First-principles data

rSCAN gives CdMgTe2 in Cm (remark: doubtful: it includes the strain energy of another functional's geometry) an enthalpy of formation of -0.80 eV atom⁻¹. HSE06 gives Zn3MgSTe2Se in Pmm2 a calculated E_gap of 2.03 eV.